r2SCAN+rVV10 run on Lu+Ta co-substituted Hf₀.₅Zr₀.₅O₂ with the tetragonal P42/nmc structure (cation-site fractions: 6.25% Lu, 6.25% Ta), fully relaxed, single Hf₁₄Zr₁₄Lu₂Ta₂O₆₄ SQS finished: Z*(Lu), mean = 3.96 e, Z*(Hf), mean = 5.32 e, Z*(Zr), mean = 5.41 e, Z*(Ta), mean = 6.14 e, Z*(O), mean = -2.66 e
r2SCAN+rVV10 run on Lu+Ta co-substituted Hf₀.₅Zr₀.₅O₂ with the tetragonal P42/nmc structure (cation-site fractions: 3.12% Lu, 3.12% Ta), fully relaxed, single Hf₁₅Zr₁₅LuTaO₆₄ SQS finished: Z*(Lu), mean = 3.94 e, Z*(Hf), mean = 5.33 e, Z*(Zr), mean = 5.41 e, Z*(Ta), mean = 6.15 e, Z*(O), mean = -2.67 e
r2SCAN+rVV10 run on Lu+Ta co-substituted ZrO₂ with the tetragonal P42/nmc structure (cation-site fractions: 3.12% Lu, 3.12% Ta), fully relaxed, single Zr₃₀LuTaO₆₄ SQS finished: Z*(Lu), mean = 3.97 e, Z*(Zr), mean = 5.45 e, Z*(Ta), mean = 6.16 e, Z*(O), mean = -2.71 e
r2SCAN+rVV10 run on Hf₀.₅Zr₀.₅O₂ in the tetragonal P42/nmc structure with Lu replacing 6.25% of the cations, charge-balanced by vacancies on 1.56% of the O sites, coherent with the (111) plane of the polar phase at -2% biaxial strain, in its own most stable orientation, one SQS supercell (Hf₁₅Zr₁₅Lu₂O₆₃) (remark: the tetragonal cell is distorted, and is tetragonal only on average) finished: Z*(Lu), mean = 3.92 e, Z*(Hf), mean = 5.22 e, Z*(Zr), mean = 5.36 e, Z*(O), mean = -2.64 e